Computed values

According to PBE0@PBE, the (10-11) surface of GaAlO3 (R-3) (8.1 Å film) has an electron affinity of 3.67 eV.

According to rev-vdW-DF2, a sheet of rhombohedral OTl<sub>2</sub> (R-3m) (2 layers) has an electron affinity of 4.19 eV.

According to AM05, tetragonal O<sub>4</sub>SnTi(100) surface (I-4m2) (7.8 Å film) has an electron affinity of 4.58 eV.

In experiments on the (10-10) surface of OZn (P63mc), the electron affinity is 4.6 eV (single crystal, (10-10) face, sputtered and annealed, extrapolated to time zero after annealing, ARUPS). According to PBE, the (10-10) surface plane of zincite (OZn) (5.7 Å film) has an electron affinity of 4.49 eV.

When Al2O3 (phase not stated) is measured, the electron affinity is 1.92 eV. At the vdW-DF-cx level, rhombohedral Al<sub>2</sub>O<sub>3</sub>(11-20) surface (R3m) (9.1 Å film) shows an electron affinity of 3.33 eV.

At the PBE level, tetragonal AsGa<sub>3</sub>P<sub>2</sub>(100) surface (I-4m2) (3.9 Å film) shows an electron affinity of 3.50 eV.

According to r2SCAN, trigonal AlAsInSb(11-20) surface (P3m1) (10.8 Å film) has an electron affinity of 3.98 eV.

At the optB88-vdW level, a sheet of tetragonal BiIO (2 layers) shows an electron affinity of 4.94 eV.

In the lab, O2Si (amorphous) shows an electron affinity of 0.9 eV (298 K). At the r2SCAN level, beta-cristobalite O<sub>2</sub>Si(110) surface (I-42d) (7.1 Å film) shows an electron affinity of 4.04 eV.

As measured, Cs2O (R-3m) has an electron affinity of 0.6 eV. According to PBEsol+D3, orthorhombic Cs<sub>2</sub>O(001) surface (Pnnm) (6.3 Å film) has an electron affinity of 0.45 eV.

According to PBE+D3(BJ), a sheet of trigonal BiI<sub>6</sub>Sb (P312) (1 layer) has an electron affinity of 3.90 eV.

At the HSE06@PBE level, zinc-blende CSn(110) surface (7.2 Å film, hydrogen-capped) shows an electron affinity of 2.10 eV.

At the PBEsol level, a sheet of MoSe<sub>4</sub>W shows an electron affinity of 3.69 eV.

According to LDA, a (11-20) film of Hg2Zn3S5 (about 8 Å thick (on the ordered crystal's own axes)) has an electron affinity of 4.48 eV.

According to PBEsol, a sheet of Bi<sub>4</sub>S<sub>5</sub>Sb<sub>2</sub>Te<sub>4</sub> has an electron affinity of 4.89 eV.

According to PBE0@PBE, orthorhombic Al<sub>2</sub>AsInP<sub>2</sub>(100) surface (Imm2) (6.0 Å film) has an electron affinity of 4.38 eV.